Computed values

* W2CuCaO8 [P-1]: r2SCAN hole mass (at 20° from [1−10]) 0.92 m_e, hole mass (at 6° from a) 3.5 m_e
* Li2(O2)Br2 [C2/m]: r2SCAN+rVV10 hole mass (along b) 0.63 m_e, hole mass (along a) 0.69 m_e
* C11H11NO6 [P-1]: r2SCAN+rVV10 hole mass (at 2° from [1−1−1]) 1.3 m_e, hole mass (at 26° from [111]) 27 m_e
* In2CrBr8 [C2/m]: r2SCAN+U+rVV10 hole mass (along a) 3.6 m_e, hole mass (along b) 15 m_e
* CsBiCdBr6 [P312]: r2SCAN+rVV10 hole mass (in the ab plane) 25 m_e, hole mass (along c) 30 m_e
* YCeS3 [Pnma]: r2SCAN hole mass (along b) 6.0 m_e, hole mass (along a) 12 m_e, hole mass (along c) 42 m_e
* TiGeO4 [Cmmm]: r2SCAN hole mass (along b) 1.4 m_e, hole mass (along a) 1.6 m_e, hole mass (along c) 2.4 m_e
* PdMnTeO6 [P-31c]: r2SCAN+U hole mass (in the ab plane) 5.8 m_e, hole mass (along c) 3.1 m_e
* AlGaRaO4 [P321]: r2SCAN hole mass (in the ab plane) 22 m_e, hole mass (along c) 3.4 m_e
* Eu2IBr3 [P63mc]: r2SCAN+rVV10 hole mass (in the ab plane) 17 m_e
* Ga2InN3 [Cc]: r2SCAN hole mass (at 4° from the normal to the ab plane) 0.68 m_e, hole mass (at 4° from a) 1.2 m_e, hole mass (along b) 1.6 m_e
* InICl2 [P-1]: r2SCAN+rVV10 hole mass (at 15° from the normal to the ab plane) 1.1 m_e, hole mass (at 11° from b) 4.0 m_e, hole mass (at 21° from a) 5.5 m_e
* LaHS [P63/mmc]: r2SCAN hole mass (in the ab plane) 1.1 m_e, hole mass (along c) 1.5 m_e
* K2HfBr6 [P21/c]: r2SCAN+rVV10 hole mass (at 11° from c) 3.9 m_e, hole mass (along b) 5.9 m_e, hole mass (at 11° from the normal to the bc plane) 6.1 m_e
* DyFeTeO6 [P-31c]: r2SCAN+U hole mass (in the ab plane) 7.0 m_e, hole mass (along c) 15 m_e
* Cr3CsSe3 [P63/m]: r2SCAN hole mass (in the ab plane) 42 m_e, hole mass (along c) 2.6 m_e